Calculated properties

| Formula | Space group | Method | Formation energy from the elements [eV/atom] |
|---|---|---|---|
| IrSbTe | Pmn21 | PBEsol | -0.42 |